## (101) surface of α-cristobalite SiO₂ with 4.9 Q³ silanols per nm², reaction O-H* + Ta(NtBu)(NEtMe)3 → O-Ta(NtBu)(NEtMe)2* + HNEtMe (first ligand exchange), 1.63 nm² supercell
r2SCAN+rVV10 results
remark: not checked against measurements
energy of adsorption of the unreacted species (exothermic taken as negative): -1.20 eV
reaction energy from separated reactants to separated products: -1.45 eV
ΔE from infinitely separated reactants to infinitely separated products for the best of the sites tested: -1.67 eV
ΔE_rxn from separated reactants to products still adsorbed on the surface: -1.94 eV
ΔE for desorption of the volatile product: 0.49 eV

## Si(100)-(2×1), with one Br on each dimer atom, etch step (*Si)2(*SiBr)SiBr + H2O(g) → (*Si)2(*SiBr)Si(OH) + HBr(g) (H2O replacing Br), 1.18 nm² cell
rev-vdW-DF2//r2SCAN+rVV10 results
remark: not checked against measurements
adsorption energy of the pre-reaction complex (negative if exothermic): -0.26 eV
reaction energy from separated reactants to separated products: 0.16 eV
E(adsorbed products) − E(separated reactants): -0.12 eV
energy required to desorb the volatile reaction product: 0.28 eV

## otherwise H-covered Ge(110), reaction Si(SiH3)4(g) → Si(SiH3)3* + SiH3* (dissociative adsorption) at two bonded surface atoms (bare Ge and bare Ge), 1.36 nm² cell
r2SCAN+rVV10 results
remark: not checked against measurements
precursor-state adsorption energy before reaction (negative = bound): -0.57 eV
product energy referenced to the separated reactants: -1.82 eV